Calculated properties

compound & space group & theory & ΔEf [eV atom⁻¹] \\
\hline
Al1 Hf2 Nb1 & No. 63 & DFT-r2SCAN & -0.2 \\
B1 C3 P1 Si3 & No. 160 & r2SCAN+rVV10 & -0.3 \\
Mo4N3 & Imm2 & DFT-r2SCAN & -0.4 \\
F2 Sr2 Zn1 & No. 139 & DFT-r2SCAN & -2.5 \\
B5 Ir3 La3 Rh6 Si1 & No. 189 & DFT-r2SCAN & -0.7 \\
luzonite-type In0.25Ga0.75As & - & r2SCAN+rVV10 & -0.4 \\
F6 In2 Th1 & No. 189 & DFT-r2SCAN & -3.2 \\
Be1 Ir2 Ru2 Si2 & No. 62 & DFT-r2SCAN & -0.6 \\
K6InO3 & C2/m & r2SCAN+rVV10 & -1.0 \\
Cl5 Hg2 Tl1 & No. 11 & r2SCAN+rVV10 & -0.9 \\
LaSF & P4/nmm & DFT-r2SCAN & -3.5 \\
Ba3 O1 Si1 & No. 148 & DFT-r2SCAN & -1.2 \\
lithium gallium telluride & No. 33 & r2SCAN+rVV10 & -0.7 \\
Ca1 Co2 Zn2 & No. 139 & DFT-r2SCAN & 0.1 \\
Cd1 Cs1 Te3 Tl1 & No. 9 & r2SCAN+rVV10 & -0.6 \\
TiSiO4 & Cmmm & DFT-r2SCAN & -3.0 \\